DFT results

ZnNi₅ (P6/mmm); LDA (remark: doubtful: it includes the strain energy of another functional's geometry); ΔE (vs. Cmmm phase): 265.8 meV atom⁻¹
Mg3LaSc2 (P4/mmm); mBEEF; density of states within about 0.2 eV of the Fermi energy: 0.981 states/eV per atom
Nb₄W₂CoAl (R3̄m); r²SCAN; calculated bandgap: 0.00 eV
CSe2 (Pa-3); DD-RSH-CAM; calculated bandgap: 4.87 eV